- H/Si(110) (H-capped everywhere but the reacting site), band of the torsion of SiH bonded to Si (mixed with the bend of H bonded to two Si; one mode per cell) at the reacting site after the step SiH2Cl* → SiH* + HCl(g) (at two bonded surface atoms (Si-SiH2Cl and Si-H)), 1.3 nm² per periodic cell: GGA-PBEsol (remark: not checked against measurements; the product may have lower forms) IR band intensity per simulation cell (electric field along the surface normal) 0.5 km/mol
- amorphous SiO2 surface with 4.1 OH groups per nm², band of the skeletal bend at CH bonded to two C and Hf (mixed with the skeletal bend at Hf bonded to five C, two N and O; bend of CH bonded to two C and Hf; the higher in wavenumber of 2 such; 2 modes per cell) at the reacting site before the step O-H* + O-Hf(C5H5)(NMe2)2* → (O)2Hf(C5H5)(NMe2)* + HNMe2 (earlier: HfCp(NMe2)3 binds at O-H and loses NMe2 as HNMe2), 1.5 nm² per periodic cell: GGA-PBEsol (remark: not checked against measurements; one small patch, and a learned potential made the glass) IR band intensity per simulation cell (electric field along the surface normal) 0.0 km/mol